SrCuSb2O5 (R-3) / r2SCAN meta-GGA / E_f -1.7 eV atom⁻¹
Mn2Rb7I11 (P1, no. 1) / r2SCAN+U+rVV10 / volumetric mass density 3.93 g/cm^3 / energy relative to the most stable decomposition products 31 meV atom⁻¹
Sc2PdBaO6 (P21/c, no. 14) / r2SCAN+rVV10 / average volume per atom 14 Å3/atom
ScHfMnBe (F-43m) / r2SCAN meta-GGA / average volume per atom 17 Å3/atom
NiTi6N7 (P21/m) / r2SCAN meta-GGA / E_f -1.6 eV atom⁻¹
Na2RuTaO6 (P21/c), (201) surface / r2SCAN meta-GGA / E_surf 1.1 J m⁻²
Ga2MoAs4 (P-6m2, no. 187) / HSE06 hybrid DFT / calculated bandgap 0.7 eV
HfW4C5 (R-3m), (01-15) surface / r2SCAN meta-GGA / E_surf 3.0 J m⁻²